Computed values

PBEsol gives Sn_Ga in AlGaNP (space group P3m1) (1 in 9) a calculated occupied-unoccupied gap of 0.000 eV.